Simulation summary

We ran DFT-HSE06 on magnesium cadmium mercury selenide (Mg₂CdHgSe₄) in Cm and found that its heat of formation is -1.0 eV/atom.

When Pb₄Cd₃Te₂SSe₄ in Cm is calculated with MS-B86bl (remark: doubtful: it includes the strain energy of another functional's geometry), the heat of formation is -0.4 eV/atom.

We ran SevenNet-0 (machine-learned potential) on Cs₂Hg₂Br₂I₃Cl in Pm (remark: doubtful: it relaxed to a cell whose proportions differ from the given one's by over 8%) and found that its heat of formation is -1.1 eV/atom.

We ran rMS-RPBEl on Cd₂ZnSeTe₂ in Cmc2₁ (remark: doubtful: it includes the strain energy of another functional's geometry) and found that its heat of formation is -0.5 eV/atom.

When the Ta-W-Mo compound TaWMo₂ in Imm2 is calculated with DFT-PBEsol, the heat of formation is -0.1 eV/atom.

When RhPd in P-3m1 is calculated with r2SCAN+SOC (remark: doubtful: it includes the strain energy of another functional's geometry), the heat of formation is 0.1 eV/atom.

When scandium zirconium sulfide (ScZrS) in P4/nmm is calculated with r2SCAN+SOC (remark: doubtful: it includes the strain energy of another functional's geometry), the heat of formation is -1.4 eV/atom.

We ran rMS-RPBEl on SiGe in Pnnm (remark: doubtful: it includes the strain energy of another functional's geometry) and found that its heat of formation is 0.0 eV/atom.